Calculated properties

With DFT-r2SCAN, we obtain for NaRuO2 (C2/m, No. 12) a mean absorption of a small sphere in water from 400 to 700 nm of 5.3 μm² per μm³.

Calculations on Hg9O2 (C2/m, No. 12) with r2SCAN+rVV10 yield an energy of formation of -0.12 eV per atom.

Calculations on LiSbO2 (C2/c, No. 15) with DFT-r2SCAN yield an electronic permittivity of 4.80, a lowest optical vibration at Γ of 69 cm⁻¹, a highest vibration at Γ, with the longitudinal shift of 699 cm⁻¹, a lowest polar vibration of 69 cm⁻¹ and a static birefringence of 4.86.

With DFT-r2SCAN, we obtain for MgNi (P4/mmm) an energy of formation of -0.09 eV per atom.

With DFT-r2SCAN, we obtain for K2Sn2O3 (R32, No. 155) a density of 4.06 g/cm³, an energy above competing phases of 5 meV/atom and a cohesive energy of 3.98 eV/atom. Experiment gives K2Sn2O3 (rhombohedral, R-3m) a density of 3.98 g/cm³.

With r2SCAN+D4, we obtain for ordered Si3I0.5Br0.5 (P2/m, No. 10) a net moment of 0.00 μB per atom.

Calculations on CsTlF3 (C2/m, No. 12) with r2SCAN+rVV10 yield a net moment of 0.00 μB per atom.

Calculations on Cu3VTe3Se (R3m, No. 160) with DFT-HSE06 yield a calculated least direct gap of 1.47 eV.